Simulation summary

Compound  Space group  Functional  Result
Sn3PbS3Se  Cm  GGA-PBEsol  mean separation ⟨d⟩ between lead and its 6 closest neighbors 2.957 Å; mean separation ⟨d⟩ between tin and its 6 closest neighbors 2.904 Å
Sn2PbGe3Te6  P1  GGA-PBEsol  mean separation ⟨d⟩ between lead and its 6 closest neighbors 3.183 Å
MgPbCdSnTe4  P2/m  r²SCAN  mean separation ⟨d⟩ between lead and its 6 closest neighbors 3.217 Å; mean separation ⟨d⟩ between magnesium and its 6 closest neighbors 3.039 Å